Compound & Symmetry & Method & Volume [Å³ per atom] \\
\hline
Nb$_{5}$Ta$_{3}$ & P4/mmm, tetragonal & mBEEF & 17.4 \\